Calculated properties

Crystal; Case; Theory; Remark; net growth per cycle (GPC) of Al at 100 °C [atoms/nm²]; net growth per cycle (GPC) of Ni at 100 °C [atoms/nm²]; net growth per cycle (GPC) of Al at 200 °C [atoms/nm²]; net growth per cycle (GPC) of Ni at 200 °C [atoms/nm²]
thermal ALD of NiAl on Al-terminated NiAl(100) from NiCl2, then Al(N(CH3)2)3, then H2; doses: 10 Pa for 2 s then 100 Pa for 10 s then 100 Pa for 10 s, with 5 s purges; a mean-field microkinetic model on r2SCAN+rVV10//rev-vdW-DF2 (worse than guessing on published processes); "this model missed its lab check; growth may be false or begin too cold, as the functionals may put it too far downhill; growth from the precursor alone may be false; saturation is unsure, as dense layers rebuild the surface; self-limited growth, off the film's composition, with solid C favoured"; 0.00; 4.1; 1.6; 2.7